DFT results

InGaZnO4 (amorphous), Zn atom (bonded to 4 O; 3.92 Å from the defect) at an O vacancy (charge 0; the missing O was bonded to 2 In and 1 Zn; nearest metals In at 1.8 Å, In at 1.8 Å, Zn at 2.9 Å, Zn at 3.4 Å and Ga at 3.6 Å) by r²SCAN (remark: such values missed their lab check; a learned potential made the glass) -> quadrupole coupling C_Q of ⁶⁷Zn 27.6 MHz, field-gradient asymmetry η 0.45